DFT results

crystal & space group & system & method & remark & result \\
\hline
Al$_{3}$Ti & No. 139 & freestanding [001]-oriented nanowire, 1.06 nm in diameter,, tI8 D0₂₂ lattice, 48 atoms per period, as Al$_{36}$Ti$_{12}$, at 300 K, current parallel to the wire & DFT (r2SCAN) & not checked against measurements; partly reconstructed from the ideal cut; magnetic here, unlike the bulk, perhaps spuriously; functionals differ widely on its moments; another spin state competes & ballistic conductance 2.69 G₀; ballistic conductance per cross-sectional area 0.238 ×10¹⁵ S/m²; ratio to the bulk's ballistic conductance per area 0.475; ratio to the bulk's conductivity (at the same constant relaxation time) 0.272; share of the ballistic conductance in the majority spin channel 60 % \\
PtAl$_{2}$ & No. 225 & freestanding [100]-oriented nanowire, 0.94 nm in diameter,, 24 atoms per unit cell, composition Al$_{16}$Pt$_{8}$, T = 300 K, transport along the wire axis & PBEsol + non-self-consistent spin-orbit coupling on rescaled r2SCAN geometries & not checked against measurements & ballistic conductance (Fermi level shifted by -0.2 eV) 3.01 G₀; ballistic conductance (Fermi level shifted by -0.1 eV) 3.19 G₀; ballistic conductance (Fermi level shifted by +0.1 eV) 4.94 G₀; ballistic conductance (Fermi level shifted by +0.2 eV) 3.19 G₀ \\
TaSi$_{2}$ & No. 180 & freestanding [2$\bar{1}$$\bar{1}$0]-oriented nanowire, 1.18 nm in diameter,, 36 atoms per unit cell, composition Ta$_{12}$Si$_{24}$, T = 300 K, transport along the wire axis & PBEsol on rescaled r2SCAN geometries & not checked against measurements; partly reconstructed from the ideal cut & ballistic conductance (Fermi level shifted by -0.2 eV) 3.34 G₀; ballistic conductance (Fermi level shifted by -0.1 eV) 3.21 G₀; ballistic conductance (Fermi level shifted by +0.1 eV) 2.61 G₀; ballistic conductance (Fermi level shifted by +0.2 eV) 2.26 G₀ \\
Al3Zr & I4/mmm & free-standing 1.36 nm diameter [110] nanowire, D023 structure, 48 atoms per repeat, as Al36Zr12, 300 K, current along the wire & PBEsol on rescaled r2SCAN geometries & not checked against measurements; functionals differ widely on its moments; its moments gain little, and may vanish with more k-points & ballistic conductance (Fermi level shifted by -0.2 eV) 4.77 G₀; ballistic conductance (Fermi level shifted by -0.1 eV) 5.09 G₀; ballistic conductance (Fermi level shifted by +0.1 eV) 7.17 G₀; ballistic conductance (Fermi level shifted by +0.2 eV) 4.76 G₀ \\
Pd$_{2}$Al$_{3}$ & No. 164 & freestanding [2$\bar{1}$$\bar{1}$0]-oriented nanowire, 1.2 nm in diameter,, 30 atoms per unit cell, composition Al$_{18}$Pd$_{12}$, T = 300 K, transport along the wire axis & DFT (r2SCAN) & not checked against measurements & ballistic conductance (Fermi level shifted by -0.2 eV) 6.48 G₀; ballistic conductance (Fermi level shifted by -0.1 eV) 6.57 G₀; ballistic conductance (Fermi level shifted by +0.1 eV) 7.38 G₀; ballistic conductance (Fermi level shifted by +0.2 eV) 7.55 G₀ \\